Calculated properties

formula, system, theory, remark, result
Si–C bond scission by water in the low-k SiOCH cluster model SiF3–CH3 under aqueous conditions, "microsolvated with 1 extra H2O, in neat H2O, associative (via adduct)", ωB97M-V/C-PCM//B3LYP-D4, this method missed its lab check; the change with temperature is unreliable, decadic logarithm of the Eyring–Polanyi rate per bond in s⁻¹ at 80 °C in neat water -13.8; decadic logarithm of the Eyring–Polanyi rate per bond in s⁻¹ at 160 °C in neat water -10.3
reaction of HF with Sc(OH)F(H2O)–OSc(OH)2(H2O) (model compound for Sc2O3) that cleaves the Sc–O linkage in aqueous solution, "3 additional explicit water molecules, 1 M etchant, pathway in which the metal first binds the incoming group", r2SCAN-D4/SMD//B3LYP-D4, "this method missed its lab check; the change with temperature is unreliable; the metal has fewer neighbors than in many solids, so may react far more easily than its film; the metal may hold too few waters; ωB97M-V's barriers on metals are below measured ones; forms with a further bridge, which can be much lower, were left out", base-10 logarithm of the per-bond Eyring rate in s⁻¹ at 80 °C and an etchant concentration of 1 mol L⁻¹ 6.5
the aqueous oxidation of the Si-Ge bond of Si(OH)3-GeH3 (a cluster model of SiGe) by H2O2 with HF, "3 further explicit waters, etchant at 1 mol/L, its parts already together, multistep oxidation", r2SCAN-D4/SMD//B3LYP-D4, this method missed its lab check; the change with temperature is unreliable; ωB97M-V's barriers for Ge and SiGe are far above those from measured etch rates, lg(k/s⁻¹) per bond from Eyring theory at 80 °C and c(preassociated etchant) = 1 mol/L 3.2
wet-chemical oxidation of the Ge–Ge bond in the germanium model Ge(GeH3)2(OH)-GeH3 with aqueous H2O2 as the oxidant, "+3 explicit H2O, 1 M etchant, 1-step oxidation", PBE0-D3(BJ)/SMD//B3LYP-D4, this method missed its lab check; another saddle is lower in this method; ωB97M-V's barriers for Ge and SiGe are far above those from measured etch rates, base-10 logarithm of the per-bond Eyring rate in s⁻¹ at 25 °C and an etchant concentration of 1 mol L⁻¹ -12.3
wet-etch step in which aqueous H2O2 breaks the Ti-O bond of the TiO2 cluster model Ti(OH)2F-OTi(OH)3 while keeping its own O-O bond, "3 additional explicit water molecules, 1 M etchant, pathway in which the metal first binds the incoming group", r2SCAN-D4/SMD//B3LYP-D4, "this method missed its lab check; the metal has fewer neighbors than in many solids, so may react far more easily than its film; the metal may hold too few waters; ωB97M-V's barriers on metals are below measured ones; forms with a further bridge, which can be much lower, were left out", base-10 logarithm of the per-bond Eyring rate in s⁻¹ at 25 °C and an etchant concentration of 1 mol L⁻¹ 5.3
the aqueous cleavage of the Si-Ge bond of SiH2(GeH3)-GeH3 (a cluster model of SiGe) by F⁻, "6 further explicit waters, etchant at 1 mol/L, associative path", LC-ωPBE-D3(BJ)/SMD//B3LYP-D4, this method missed its lab check; the change with temperature is unreliable; ωB97M-V's barriers for Ge and SiGe are far above those from measured etch rates, base-10 logarithm of the per-bond Eyring rate in s⁻¹ at 80 °C and an etchant concentration of 1 mol L⁻¹ -2.2
cleavage by aqueous HF of the Ge–N bond in a GeF3-NHGe(OH)3 cluster modeling the oxidized surface of germanium nitride, "3 additional explicit H₂O, etchant at 1 mol L⁻¹, associative reaction path", ωB97M-V/C-PCM//B3LYP-D4, this method missed its lab check; the change with temperature is unreliable, base-10 logarithm of the per-bond Eyring rate in s⁻¹ at 80 °C and an etchant concentration of 1 mol L⁻¹ 5.4
the aqueous cleavage of the Si-O bond of Si(OH)3-OH by HF2⁻, "2 further explicit waters, etchant at 1 mol/L, associative path", r2SCAN-D4/SMD//B3LYP-D4, this method missed its lab check; the change with temperature is unreliable, base-10 logarithm of the per-bond Eyring rate in s⁻¹ at 80 °C and an etchant concentration of 1 mol L⁻¹ 5.1